Computed values

Task: estimate the HSE result for RuSbAs in P21/c.
Answer: theoretical energy band gap 0.7 eV

Q: What does r2SCAN+U give for NiCoO2 in #123?
A: The volume per atom is 9 Å³/atom.

Task: estimate the r²SCAN result for RuAl3 in Pm-3m.
Answer: volume per atom 14 Å³/atom

Task: estimate the r²SCAN result for NaAgTa2O6 in #146.
Answer: magnetization M 0.0 μ_B/atom

Task: estimate the HSE result for Be5Sb2SiTe4 in P-4m2.
Answer: theoretical E_g^dir 1.72 eV

Q: What does r2SCAN+U give for CuSiO3 in #62?
A: The mass per unit volume is 4.49 g cm⁻³ and the ΔE vs. competing phases is 89 meV per atom.

Task: estimate the DD-r2SCANH with spin-orbit coupling result for Ca2CrRe2O12 in #32.
Answer: theoretical energy band gap 5.5 eV

Q: What does r²SCAN give for YZr2Pt2AuSb4 in Cc?
A: The theoretical energy band gap is 0.7 eV.

Q: What does r²SCAN give for a (10-13)-oriented surface of BaAlGe in #194?
A: The specific surface energy is 0.7 J/m2.

Q: What does r²SCAN give for a (001)-oriented surface of BaTaN2 in #129?
A: The specific surface energy is 0.2 J/m2.

Task: estimate the r²SCAN result for Hf2TiSnB4 in #187.
Answer: mass per unit volume 9.64 g cm⁻³, ΔE vs. competing phases 38 meV per atom, cohesive energy E_c 6.56 eV per atom and density of states at the Fermi energy 0.16 per eV per atom

Task: estimate the r²SCAN result for a (100)-oriented surface of CaIn2O4 in #227 (remark: may be polar).
Answer: specific surface energy 1.6 J/m2

Q: What does r²SCAN give for the (310) surface of Ti3GaC in Pm-3m?
A: The specific surface energy is 2.4 J/m2.

Task: estimate the r²SCAN result for Ba3BN3 in #19.
Answer: volume per atom 21 Å³/atom

Q: What does r²SCAN give for CaAs2O6 in #162 (temperature: 300)?
A: The c-axis lattice thermal conductivity at 300 K from the Boltzmann transport equation with r2SCAN is 7.77 W/(m·K).

Q: What does HSEsol give for LiMgBS3 in #9?
A: The volume per atom is 19 Å³/atom.

Q: What does r²SCAN give for Bi8TiF6 in #59?
A: The magnetization M is 0.0 μ_B/atom.

Q: What does HSEsol give for Mg3Te2Se2 in #14?
A: The volume per atom is 27 Å³/atom.

Task: estimate the r2SCAN+rVV10 result for AgBi8Cu7O8S8 in #115.
Answer: formation energy -0.8 eV per atom

Q: What does HSE give for C29H4 in #2?
A: The theoretical energy band gap is 0.0 eV.

Q: What does r2SCAN+rVV10, for the best-conducting or the mean polarisation give for Ag2TeS in Cmc21 (remark: above a zero of ε1 at 0.55 eV that is too damped to count)?
A: The lowest plasmon excitation energy (polarization-averaged or polarized along the best-conducting direction) is 12.94 eV.

Q: What does r²SCAN give for Hf4Ta5C6 in #8?
A: The formation energy is -0.9 eV per atom.

Q: What does PBE0 give for Cs2Er2WO4(AsO4)2 in #19?
A: The volume per atom is 18 Å³/atom.

Q: What does r²SCAN give for MgZr7O15 in #2?
A: The mass per unit volume is 5.66 g cm⁻³, the ΔE vs. competing phases is 69 meV per atom and the cohesive energy E_c is 7.25 eV per atom.

Task: estimate the r2SCAN+rVV10 result for Mg5Zn(NO3)(OH)7F4 in P21.
Answer: formation energy -2.0 eV per atom

Q: What does r2SCAN+rVV10 give for a (010)-oriented surface of Cs4HgCdSn2 in #51 (another termination) (remark: may be polar)?
A: The specific surface energy is 0.4 J/m2.

Task: estimate the r²SCAN result for K2HgSn in #63.
Answer: magnetization M 0.0 μ_B/atom

Task: estimate the r²SCAN result for CaPr2YZn2 in #11.
Answer: bulk modulus B_0 40 GPa

Task: estimate the r2SCAN+D4 result for Ge2TeI2 in #166.
Answer: magnetization M 0.0 μ_B/atom

Q: What does r²SCAN give for Ca5(PO4)3F in P63/m?
A: The formation energy is -3.3 eV per atom.
As measured, it has a formation enthalpy of -3.3916 eV/atom (fluorapatite, 298 K, natural).

Q: What does r2SCAN+rVV10 give for a (11-23)-oriented surface of Al3Sb4 in #160?
A: The specific surface energy is 0.7 J/m2.

Q: What does r²SCAN give for Nb2CoB2 in Immm?
A: The highest magnetic moment on any atom is 0.80 μ_B, the magnetisation μ_0M is 0.00 T, the magnitude of the spin polarization at the Fermi level is 0.00 % and the min(E_non-FM) − E_FM is -19.3 meV per magnetic atom.